Relaxed structures from a DFT study of interstitial H near the interface of Al2O3 on cation-terminated In0.5Ga0.5As(001)

They can include metastable forms and reference structures, such as a clean host or a free molecule. Learned potentials proposed many of the starting structures, and made any amorphous part.

A periodic cell (Al58As48Ga28H3In28O98, charge +1), relaxed in r2SCAN:
263
Lattice="11.849 0 0 0 11.7451 0 0.4268 0.5867 31.418" pbc="T T T"
In 6.55 5.638 0.045
In 0.472 0.104 0.09
Ga 9.115 3.144 0.123
O 7.9 10.587 0.15
Ga 2.691 3.301 0.267
In 11.443 6.614 0.292
In 6.154 0.061 0.469
Ga 2.927 9.177 0.883
Ga 8.998 9.271 0.879
As 4.405 4.743 1.522
As 7.669 1.813 1.667
As 10.279 4.717 1.677
As 1.695 1.668 1.845
As 1.567 7.47 1.842
As 7.554 7.471 1.769
As 10.569 10.777 1.908
As 4.442 10.64 2.021
In 0.069 3.222 3.139
In 5.944 3.271 3.087
Ga 9.04 0.37 3.239
Ga 3.124 6.083 3.199
Ga 8.906 6.077 3.263
In 6.017 8.971 3.3
In 0.108 9.114 3.338
Ga 3.026 0.355 3.413
As 1.711 4.64 4.644
As 7.657 10.546 4.635
As 4.483 1.806 4.729
As 10.326 1.844 4.726
As 7.54 4.631 4.703
As 4.352 7.595 4.739
As 10.317 7.575 4.689
As 1.709 10.552 4.806
In 6.056 0.25 6.141
In 0.117 6.13 6.127
Ga 8.978 9.08 6.139
In 11.907 0.315 6.171
Ga 3.059 3.224 6.166
Ga 8.939 3.232 6.194
In 5.996 6.141 6.176
Ga 3.048 9.084 6.238
As 1.688 1.762 7.631
As 4.401 4.68 7.647
As 10.341 4.692 7.622
As 7.601 7.635 7.619
As 4.439 10.563 7.644
As 10.323 10.552 7.618
As 7.607 1.734 7.652
As 1.669 7.604 7.652
Ga 3.05 0.285 9.084
Ga 8.975 0.265 9.099
In 6.003 3.212 9.107
In 11.924 3.213 9.102
Ga 3.043 6.142 9.095
Ga 8.982 6.169 9.069
In 6.009 9.083 9.117
In 11.905 9.083 9.094
As 7.619 4.709 10.543
As 1.659 10.566 10.538
As 10.341 1.727 10.575
As 4.398 1.751 10.57
As 1.659 4.711 10.561
As 4.418 7.58 10.569
As 10.333 7.599 10.58
As 7.615 10.546 10.575
Ga 3.001 9.052 11.948
In 6.043 0.313 12.016
Ga 3.019 3.242 11.991
Ga 8.983 3.242 11.994
Ga 8.957 9.055 12.026
In 11.932 0.263 12.063
In 6.048 6.153 12.065
In 11.934 6.153 12.079
As 4.385 10.516 13.34
As 1.639 1.836 13.482
As 7.622 1.827 13.477
As 4.409 4.666 13.478
As 10.347 4.653 13.538
As 1.663 7.663 13.535
As 10.309 10.5 13.497
As 7.648 7.601 13.576
Ga 3.06 0.281 14.718
Ga 8.981 0.314 14.869
Ga 3.052 6.144 14.904
In 5.97 9.149 14.876
In 5.958 3.198 14.99
In 11.804 9 15.049
In 11.895 3.22 15.1
Ga 9.021 6.084 15.052
As 1.601 10.717 16.187
As 4.497 1.455 16.308
As 7.468 10.764 16.286
As 1.764 4.722 16.448
As 4.483 7.586 16.374
As 10.317 1.599 16.514
As 7.635 4.551 16.508
As 10.395 7.443 16.675
Ga 2.903 9.097 17.402
Ga 3.048 2.902 17.548
Ga 8.783 9.126 17.476
In 6.434 6.477 17.739
In 0.391 0.482 17.979
Ga 8.826 2.857 18.013
O 1.521 8.059 18.144
In 6.104 0.374 18.236
In 0.55 6.213 18.275
O 7.421 8.16 18.38
O 1.599 2.129 18.519
O 4.295 3.344 18.897
O 7.743 1.598 18.997
H 9.61 3.728 19.033
O 2.83 10.068 19.094
O 8.749 10.197 19.101
O 3.274 6.08 19.447
O 4.425 0.711 19.634
Al 4.508 4.907 19.637
Al 1.367 9.034 19.584
O 5.995 5.891 19.74
Al 7.248 9.295 19.738
O 5.747 10.225 19.666
O 0.713 4.634 19.761
O 11.52 9.38 19.846
O 11.64 11.795 19.933
Al 1.156 2.958 20.002
Al 10.18 10.671 20.117
Al 4.087 10.79 20.149
Al 4.355 2.274 20.528
O 11.814 6.999 20.457
Al 7.949 1.575 20.794
O 11.552 2.481 20.856
O 2.289 8.356 20.946
Al 3.09 6.835 20.965
O 9.563 0.532 21.135
O 6.237 2.474 21.097
O 2.553 2.855 21.057
Al 0.473 5.559 21.225
O 7.223 8.198 21.181
O 4.493 4.172 21.261
Al 6.204 6.728 21.311
Al 11.035 8.374 21.333
O 9.597 9.545 21.387
O 8.845 3.099 21.482
H 8.312 3.905 21.509
Al 11.469 0.808 21.623
O 3.269 10.633 21.82
O 7.318 12.028 21.922
Al 10.541 3.299 22.026
O 2.133 5.677 21.995
O 4.552 6.926 21.962
O 4.304 1.293 22.198
O 11.037 4.955 22.28
O 1.275 0.868 22.43
Al 5.86 3.91 22.385
Al 2.963 4.056 22.374
O 6.841 5.428 22.379
O 9.936 7.411 22.483
Al 8.521 8.566 22.482
O 0.372 9.072 22.525
Al 2.195 9.268 22.476
Al 5.984 1.163 22.662
Al 8.989 11.54 22.809
Al 2.92 12.11 22.835
O 10.874 11.439 23.028
O 11.101 2.311 23.326
O 6.486 2.726 23.515
Al 10.318 6.081 23.549
O 1.643 3.711 23.604
O 4.402 4.591 23.562
O 2.926 8.096 23.629
O 8.552 9.988 23.647
Al 3.861 6.558 23.723
Al 1.097 2.003 23.843
O 7.633 7.69 23.822
Al 11.839 10.235 23.826
O 8.861 1.211 23.962
Al 7.304 5.996 24.06
O 1.833 10.325 24.08
O 8.971 5.165 24.214
O 2.833 1.274 24.389
O 6.202 12.182 24.387
O 11.828 6.357 24.465
Al 7.351 1.755 24.677
Al 1.243 5.085 24.722
O 5.303 6.755 24.718
Al 10.35 1.675 24.944
O 2.8 5.793 25.109
Al 8.205 8.947 25.081
Al 2.451 8.974 25.1
O 11.059 9.55 25.247
O 12.131 1.424 25.286
Al 5.032 4.716 25.299
O 6.818 4.804 25.273
O 6.377 9.517 25.383
O 9.525 7.529 25.518
Al 8.563 4.141 25.722
Al 11.457 7.77 25.723
O 10.28 3.368 25.794
Al 3.724 1.467 25.921
Al 5.43 8.125 25.892
Al 6.094 11.196 25.863
O 4.617 3.066 25.995
O 7.866 2.527 26.116
O 1.301 8.285 26.207
O 3.771 8.718 26.219
O 1.102 4.305 26.313
O 9.769 12.231 26.283
O 4.595 11.79 26.546
O 8.624 9.675 26.682
Al 10.318 10.497 26.717
Al 0.777 1.029 26.895
O 4.544 5.38 26.962
Al 11.469 3.66 27.103
Al 2.665 5.049 27.082
Al 9.415 6.645 27.054
O 11.179 6.567 27.064
O 6.59 7.451 27.083
O 12.125 11.156 27.09
O 2.429 1.489 27.16
O 6.979 12.036 27.194
O 8.761 5.036 27.263
Al 8.488 1.263 27.4
Al 2.644 8.09 27.621
Al 4.904 3.649 27.777
O 11.572 2.064 27.887
O 1.956 6.437 27.957
Al 7.649 8.829 28.033
Al 5.629 6.337 28.172
O 10.839 9.437 28.221
O 3.154 3.79 28.269
O 4.19 7.564 28.45
O 6.066 9.712 28.421
Al 5.452 12.068 28.37
O 4.96 2.062 28.468
O 6.307 4.61 28.492
Al 12.147 6.203 28.465
O 8.887 7.46 28.456
O 8.844 2.654 28.568
Al 8.057 4.215 28.742
O 11.807 4.487 28.69
O 1.982 9.511 28.701
Al 12.225 10.402 28.655
Al 3.126 1.929 28.802
O 9.262 12.034 28.829
O 3.745 11.884 29.163
Al 10.57 1.419 29.252
Al 10.004 8.462 29.472
Al 5.224 8.579 29.454
O 8.445 9.489 29.518
O 11.463 7.181 29.689
O 11.76 11.768 29.738
O 6.23 7.132 29.759
Al 3.042 10.462 29.784
Al 8.109 11.147 29.814
O 6.552 12.008 29.839
O 1.742 2.11 29.932
Al 0.671 3.525 30.043
O 8.358 4.758 30.447
O 10.916 2.683 30.585
O 4.209 9.388 30.608
H 4.149 3.206 30.72
O 1.529 4.646 31.071
O 10.466 8.808 31.186
O 2.143 10.767 31.259

A periodic cell (Al58As48Ga28H3In28O98, charge +1), relaxed in r2SCAN:
263
Lattice="11.849 0 0 0 11.7451 0 0.4268 0.5867 31.418" pbc="T T T"
In 6.549 5.648 0.035
In 0.457 0.122 0.066
Ga 9.122 3.152 0.13
O 7.954 10.648 0.108
Ga 2.695 3.318 0.251
In 11.446 6.636 0.287
In 6.178 0.075 0.451
Ga 2.924 9.19 0.862
Ga 9.013 9.309 0.86
As 4.412 4.749 1.519
As 7.677 1.823 1.673
As 10.29 4.732 1.673
As 7.568 7.495 1.745
As 1.704 1.674 1.822
As 1.575 7.481 1.835
As 10.583 10.794 1.913
As 4.458 10.644 1.993
In 0.084 3.229 3.128
In 5.952 3.281 3.089
Ga 9.048 0.379 3.244
Ga 3.134 6.092 3.193
Ga 8.912 6.094 3.25
In 6.026 8.978 3.287
In 0.117 9.122 3.336
Ga 3.039 0.36 3.389
As 1.723 4.645 4.639
As 7.665 10.549 4.632
As 4.491 1.807 4.72
As 10.343 1.854 4.722
As 7.553 4.644 4.696
As 4.366 7.601 4.733
As 10.328 7.581 4.685
As 1.726 10.56 4.797
In 6.065 0.254 6.138
In 0.127 6.133 6.123
Ga 8.988 9.083 6.138
In 11.923 0.319 6.166
Ga 3.071 3.225 6.161
Ga 8.954 3.241 6.189
In 6.007 6.146 6.174
Ga 3.062 9.089 6.233
As 7.623 1.735 7.646
As 1.704 1.762 7.632
As 4.416 4.68 7.645
As 10.356 4.693 7.623
As 1.684 7.605 7.647
As 7.615 7.635 7.622
As 4.453 10.564 7.644
As 10.34 10.553 7.614
Ga 3.066 0.283 9.086
Ga 8.991 0.264 9.096
In 6.021 3.211 9.104
In 11.94 3.213 9.103
Ga 3.056 6.141 9.094
Ga 8.996 6.167 9.072
In 6.022 9.083 9.119
In 11.92 9.082 9.093
As 7.638 4.702 10.548
As 1.676 10.56 10.54
As 4.422 1.746 10.57
As 10.359 1.721 10.575
As 1.677 4.707 10.565
As 4.432 7.577 10.57
As 10.35 7.596 10.582
As 7.633 10.543 10.576
In 6.065 0.306 12.023
Ga 3.043 3.234 11.99
Ga 9.004 3.232 11.999
Ga 3.017 9.047 11.957
Ga 8.972 9.048 12.031
In 11.948 0.254 12.066
In 6.061 6.148 12.065
In 11.949 6.148 12.082
As 4.41 10.505 13.35
As 1.669 1.82 13.478
As 7.649 1.814 13.488
As 10.371 4.639 13.544
As 4.428 4.66 13.481
As 1.678 7.654 13.545
As 10.324 10.492 13.503
As 7.662 7.589 13.581
Ga 3.086 12.014 14.73
Ga 9.007 0.301 14.893
Ga 3.069 6.133 14.913
In 5.989 9.135 14.893
In 5.985 3.195 14.99
In 11.942 3.21 15.094
Ga 9.028 6.06 15.051
In 11.815 8.993 15.057
As 1.625 10.701 16.198
As 4.515 1.468 16.314
As 7.479 10.755 16.304
As 4.492 7.569 16.384
As 10.383 1.588 16.516
As 7.657 4.534 16.522
As 1.798 4.702 16.464
As 10.395 7.422 16.673
Ga 2.894 9.059 17.419
Ga 8.766 9.085 17.477
Ga 3.101 2.911 17.604
In 6.411 6.428 17.768
In 0.471 0.496 18.001
Ga 8.879 2.83 18
In 6.092 0.387 18.246
O 1.518 8.005 18.161
In 0.521 6.171 18.26
O 7.378 8.145 18.37
O 1.657 2.137 18.58
O 7.856 1.494 18.926
O 4.348 3.326 18.951
H 9.601 3.692 19.079
O 2.8 10.022 19.103
O 8.768 10.122 19.127
O 3.379 6.032 19.52
O 4.361 0.692 19.596
Al 1.339 8.971 19.602
Al 7.219 9.278 19.727
O 5.731 10.229 19.685
O 0.76 4.645 19.77
Al 4.589 4.845 19.77
O 6.079 5.833 19.784
O 11.466 9.323 19.839
O 11.739 11.74 19.949
Al 1.207 2.976 20.057
Al 10.229 10.657 20.059
Al 4.049 10.78 20.142
O 11.846 7.007 20.509
Al 4.405 2.228 20.568
Al 8.06 1.481 20.73
O 11.533 2.499 20.814
O 6.329 2.205 20.921
O 9.637 0.483 21.041
Al 3.134 6.839 21
O 2.279 8.335 20.968
O 2.636 2.92 21.107
Al 0.519 5.55 21.246
O 7.24 8.203 21.182
Al 6.223 6.715 21.345
O 4.782 4.028 21.367
Al 11.036 8.373 21.36
O 9.585 9.675 21.488
Al 11.477 0.84 21.604
O 8.659 3.003 21.629
O 3.219 10.626 21.808
Al 10.4 3.316 21.924
Al 6.593 3.71 21.933
O 7.441 11.928 21.943
O 2.174 5.675 22.003
O 4.589 6.95 21.99
O 4.37 1.175 22.167
O 11.01 4.945 22.22
O 6.957 5.431 22.342
O 1.271 0.902 22.409
Al 3.089 4.084 22.449
O 9.912 7.425 22.454
Al 8.48 8.526 22.513
O 0.345 9.132 22.523
Al 2.174 9.274 22.481
Al 6.052 1.065 22.629
Al 9.066 11.225 22.576
Al 2.92 12.116 22.817
O 10.831 11.496 23.077
H 8.735 2.083 23.154
O 11.047 2.341 23.257
O 6.451 2.719 23.38
Al 10.322 6.054 23.481
O 1.625 3.758 23.609
O 2.891 8.111 23.64
O 4.191 4.754 23.689
O 8.533 9.937 23.69
Al 1.09 2.062 23.802
Al 3.815 6.566 23.801
O 7.612 7.658 23.835
Al 11.829 10.279 23.852
O 8.745 1.533 23.972
Al 7.336 5.956 24.024
O 1.813 10.352 24.091
O 9.004 5.175 24.233
O 2.841 1.315 24.347
O 6.206 0.466 24.4
O 11.784 6.384 24.437
Al 1.206 5.117 24.74
Al 7.108 1.929 24.782
O 5.276 6.778 24.766
Al 10.361 1.731 24.911
Al 8.175 8.913 25.122
Al 2.42 8.991 25.109
O 12.127 1.457 25.239
Al 5.066 4.711 25.247
O 6.842 4.77 25.227
O 11.025 9.567 25.24
O 2.663 5.937 25.257
O 6.357 9.512 25.381
O 9.484 7.559 25.565
Al 8.584 4.159 25.737
Al 11.421 7.787 25.723
O 10.264 3.373 25.8
Al 3.729 1.461 25.886
O 4.734 3.008 25.934
Al 5.4 8.137 25.921
Al 6.096 11.187 25.859
O 9.703 0.511 26.158
O 7.804 2.588 26.2
O 1.259 8.322 26.22
O 3.741 8.759 26.227
O 1.06 4.307 26.315
O 4.588 11.783 26.522
O 8.588 9.703 26.7
Al 10.274 10.525 26.704
Al 0.765 1.058 26.856
O 4.57 5.349 26.919
Al 2.648 5.106 27.036
O 2.425 1.486 27.118
Al 11.449 3.682 27.112
O 11.166 6.566 27.058
Al 9.403 6.653 27.08
O 6.598 7.459 27.088
O 12.063 11.2 27.069
O 6.961 12.055 27.177
O 8.768 5.035 27.284
Al 8.478 1.268 27.365
Al 2.613 8.103 27.611
Al 4.912 3.648 27.729
O 11.555 2.074 27.858
O 1.94 6.454 27.989
Al 7.637 8.83 28.05
O 3.15 3.793 28.185
Al 5.634 6.322 28.152
O 10.822 9.446 28.204
O 4.948 2.07 28.447
O 4.188 7.555 28.402
O 6.053 9.714 28.419
Al 5.44 12.077 28.36
O 6.314 4.597 28.479
Al 12.131 6.211 28.467
O 8.876 7.464 28.481
O 8.881 2.631 28.589
Al 12.196 10.43 28.63
Al 8.059 4.194 28.748
O 11.78 4.498 28.701
O 1.955 9.54 28.683
O 9.28 12.004 28.733
Al 3.114 1.949 28.761
O 3.737 11.895 29.143
Al 10.535 1.451 29.222
Al 5.2 8.569 29.431
Al 10.004 8.477 29.472
O 8.435 9.497 29.531
O 6.206 7.124 29.749
O 11.442 7.188 29.689
O 11.735 11.791 29.723
Al 3.023 10.478 29.765
Al 8.124 11.166 29.778
O 6.568 12.028 29.815
O 1.738 2.129 29.899
Al 0.664 3.537 30.042
O 8.354 4.746 30.448
O 10.915 2.687 30.584
O 4.179 9.382 30.578
H 4.144 3.251 30.679
O 1.526 4.657 31.067
O 10.486 8.844 31.177
O 2.14 10.789 31.248

A periodic cell (Al58As48Ga28H3In28O98, charge +1), relaxed in r2SCAN:
263
Lattice="11.849 0 0 0 11.7451 0 0.4268 0.5867 31.418" pbc="T T T"
In 6.543 5.648 0.033
In 0.469 0.115 0.081
Ga 9.109 3.148 0.119
O 7.925 10.622 0.125
Ga 2.684 3.318 0.254
In 11.441 6.623 0.286
In 6.163 0.07 0.459
Ga 2.926 9.183 0.87
Ga 9.002 9.293 0.865
As 4.404 4.75 1.518
As 7.669 1.821 1.669
As 10.278 4.724 1.671
As 1.7 1.677 1.833
As 1.568 7.478 1.835
As 7.558 7.486 1.753
As 10.573 10.789 1.909
As 4.448 10.643 2.007
In 0.072 3.23 3.131
In 5.945 3.28 3.085
Ga 9.042 0.379 3.239
Ga 3.126 6.091 3.194
Ga 8.906 6.088 3.252
In 6.021 8.976 3.292
In 0.111 9.121 3.334
Ga 3.032 0.361 3.399
As 1.714 4.646 4.639
As 7.66 10.55 4.632
As 4.486 1.81 4.723
As 10.333 1.852 4.723
As 7.544 4.641 4.698
As 4.358 7.601 4.735
As 10.32 7.581 4.684
As 1.716 10.559 4.8
In 6.06 0.256 6.137
In 0.121 6.135 6.122
Ga 8.983 9.085 6.136
In 11.915 0.321 6.167
Ga 3.064 3.228 6.161
Ga 8.945 3.241 6.19
In 6 6.147 6.174
Ga 3.054 9.09 6.234
As 7.615 1.737 7.647
As 1.696 1.766 7.631
As 4.407 4.683 7.645
As 10.348 4.697 7.622
As 1.676 7.608 7.648
As 7.608 7.638 7.62
As 4.446 10.567 7.643
As 10.331 10.556 7.614
Ga 3.058 0.289 9.084
Ga 8.983 0.268 9.096
In 6.012 3.215 9.103
In 11.933 3.218 9.102
Ga 3.049 6.146 9.093
Ga 8.99 6.173 9.07
In 6.016 9.087 9.117
In 11.913 9.086 9.091
As 7.63 4.708 10.543
As 1.667 10.567 10.538
As 10.351 1.728 10.573
As 4.411 1.752 10.571
As 1.67 4.714 10.564
As 4.425 7.583 10.569
As 10.343 7.603 10.582
As 7.625 10.548 10.576
In 6.055 0.314 12.021
Ga 3.034 3.243 11.991
Ga 8.995 3.242 11.995
Ga 3.009 9.054 11.951
Ga 8.967 9.058 12.031
In 11.941 0.263 12.063
In 6.055 6.152 12.061
In 11.943 6.155 12.08
As 4.398 10.514 13.345
As 1.653 1.834 13.479
As 7.64 1.825 13.483
As 10.361 4.65 13.541
As 4.423 4.667 13.483
As 1.673 7.662 13.54
As 10.319 10.505 13.504
As 7.659 7.592 13.575
Ga 3.072 0.281 14.72
Ga 8.999 0.319 14.888
Ga 3.064 6.143 14.911
In 5.982 9.137 14.874
In 5.982 3.204 14.992
In 11.922 3.224 15.098
Ga 9.031 6.077 15.054
In 11.812 9.001 15.053
As 1.615 10.715 16.19
As 4.504 1.472 16.305
As 7.476 10.752 16.281
As 4.495 7.579 16.379
As 10.358 1.609 16.529
As 7.655 4.546 16.528
As 1.779 4.723 16.46
As 10.398 7.439 16.674
Ga 2.906 9.083 17.403
Ga 8.775 9.107 17.479
Ga 3.073 2.917 17.571
In 6.424 6.453 17.766
In 0.435 0.485 17.996
Ga 8.838 2.835 18.019
O 1.531 8.036 18.144
In 6.081 0.352 18.211
In 0.533 6.205 18.274
O 7.401 8.154 18.378
O 1.641 2.129 18.552
O 7.797 1.496 18.933
O 4.309 3.351 18.933
O 2.816 10.056 19.09
O 8.754 10.168 19.105
H 9.514 3.652 19.167
O 3.311 6.063 19.495
O 4.393 0.706 19.609
Al 1.356 9.011 19.582
Al 4.535 4.89 19.715
Al 7.237 9.294 19.732
O 5.736 10.231 19.656
O 0.729 4.636 19.763
O 6.026 5.87 19.777
O 11.498 9.349 19.818
O 11.691 11.757 19.941
Al 1.197 2.971 20.027
Al 10.197 10.647 20.101
Al 4.068 10.788 20.139
Al 4.364 2.257 20.532
O 11.834 7.003 20.461
Al 7.995 1.468 20.719
O 11.555 2.473 20.82
O 2.284 8.36 20.95
O 6.325 2.376 20.951
Al 3.11 6.853 20.994
O 9.588 0.469 21.085
O 2.598 2.907 21.09
Al 0.51 5.566 21.227
O 7.226 8.223 21.184
O 4.636 4.102 21.338
Al 6.206 6.753 21.337
Al 11.033 8.37 21.333
O 9.612 9.569 21.416
Al 11.487 0.802 21.601
O 8.807 2.912 21.745
O 3.256 10.635 21.813
O 7.345 11.971 21.904
Al 10.553 3.314 21.981
O 2.153 5.685 21.998
O 4.565 6.957 21.978
Al 6.256 3.812 22.076
O 4.342 1.25 22.163
O 11.04 4.962 22.244
O 1.284 0.893 22.41
Al 3.032 4.087 22.439
O 6.875 5.456 22.373
O 9.927 7.412 22.466
Al 8.521 8.574 22.488
O 0.361 9.099 22.513
Al 2.186 9.275 22.478
Al 6.002 1.092 22.648
H 8.686 2.455 22.629
Al 9.009 11.5 22.781
Al 2.924 12.12 22.817
O 10.873 11.476 23.045
O 11.112 2.343 23.304
O 6.498 2.71 23.418
Al 10.307 6.069 23.512
O 1.634 3.744 23.618
O 2.902 8.101 23.632
O 4.235 4.724 23.661
O 8.555 9.996 23.664
Al 1.101 2.035 23.827
Al 3.836 6.56 23.785
O 7.635 7.702 23.819
Al 11.832 10.25 23.829
O 8.836 1.291 23.882
Al 7.285 6.012 24.058
O 1.821 10.337 24.08
O 8.969 5.185 24.223
O 2.846 1.296 24.36
O 6.209 12.186 24.381
O 11.789 6.373 24.454
Al 7.314 1.784 24.672
Al 1.209 5.11 24.741
O 5.312 6.795 24.727
Al 10.357 1.693 24.913
Al 8.196 8.949 25.094
Al 2.428 8.979 25.102
O 6.821 4.789 25.249
O 2.69 5.908 25.225
O 11.039 9.563 25.238
O 12.132 1.427 25.261
Al 5.051 4.679 25.266
O 6.37 9.528 25.382
O 9.497 7.559 25.547
Al 8.565 4.157 25.715
Al 11.431 7.781 25.723
O 10.266 3.367 25.782
Al 3.72 1.467 25.905
Al 5.416 8.146 25.903
Al 6.092 11.199 25.868
O 4.655 3.035 25.97
O 7.854 2.542 26.1
O 9.736 0.497 26.216
O 1.271 8.313 26.217
O 3.753 8.744 26.219
O 1.065 4.304 26.317
O 4.589 11.794 26.534
O 8.605 9.7 26.691
Al 10.297 10.511 26.709
Al 0.765 1.042 26.876
O 4.555 5.368 26.924
Al 2.648 5.096 27.042
O 2.42 1.489 27.139
Al 11.444 3.669 27.103
O 11.164 6.568 27.061
Al 9.4 6.652 27.064
O 6.592 7.463 27.082
O 12.09 11.177 27.085
O 6.967 12.058 27.186
O 8.754 5.038 27.263
Al 8.484 1.274 27.375
Al 2.622 8.099 27.613
Al 4.891 3.66 27.752
O 11.553 2.067 27.87
O 1.939 6.452 27.98
Al 7.641 8.834 28.038
O 3.138 3.805 28.221
Al 5.624 6.335 28.15
O 10.828 9.439 28.212
O 4.185 7.563 28.42
O 6.057 9.717 28.415
Al 5.441 12.089 28.366
O 4.945 2.079 28.462
O 6.298 4.613 28.483
Al 12.13 6.206 28.464
O 8.874 7.464 28.468
O 8.829 2.652 28.558
Al 12.21 10.41 28.644
Al 8.043 4.215 28.738
O 11.776 4.492 28.694
O 1.969 9.528 28.694
Al 3.111 1.95 28.779
O 9.27 12.028 28.782
Al 10.566 1.419 29.242
O 3.737 11.898 29.153
Al 5.209 8.578 29.436
Al 9.999 8.47 29.471
O 8.438 9.498 29.522
O 6.213 7.132 29.748
O 11.443 7.182 29.689
O 11.752 11.773 29.735
Al 3.033 10.476 29.773
Al 8.113 11.162 29.792
O 6.555 12.023 29.826
O 1.73 2.124 29.914
Al 0.656 3.535 30.039
O 8.348 4.756 30.443
O 10.905 2.682 30.579
O 4.195 9.39 30.589
H 4.135 3.241 30.692
O 1.514 4.655 31.069
O 10.474 8.828 31.18
O 2.144 10.781 31.254
